Computed values

* bare W(110), methoxo(methyl)bis(methylcyclopentadienyl)hafnium adsorbed on a full inhibitor layer of butanethiol (bound by BuSH → C4H9* + S* + ½ H2; 2.7 per nm²), 1.48 nm² cell: r2SCAN+rVV10 shortest Hf–H distance between the molecule and an inhibitor (Hf in the molecule, H in the inhibitor) 3.21 Å, vertical distance of the precursor's Hf above the undisturbed layer's highest heavy atom 2.1 Å, net Bader charge of the adsorbed molecule 0.00 e
* clean Ru(0001) surface, tetrakis(tert-butoxo)hafnium adsorbed on a full inhibitor layer of butanal (bound by butanal → C4H7O* + ½ H2; 3.8 per nm²), less one molecule per cell,, lateral cell area: 1.57 nm²: r2SCAN+rVV10 (remark: the inhibitors move aside, over an unknown barrier) shortest Hf–H distance between the molecule and an inhibitor (Hf in the molecule, H in the inhibitor) 3.00 Å, vertical distance of the precursor's Hf above the undisturbed layer's highest heavy atom 2.0 Å, net Bader charge of the adsorbed molecule 0.02 e